adsorbate-free monoclinic HfO2(-111) surface, ordered monolayer of the alcohol C12H26O (R-OH → RO* + H*, R = dodecyl, H* on a surface anion), molecules packed at 2.29 per nm², 1 to a cell by BEEF-vdW on rev-vdW-DF2 geometries (remark: this kind of calculation missed its lab check; such changes were mostly too negative) → coating-induced vacuum level shift without band bending -0.57 eV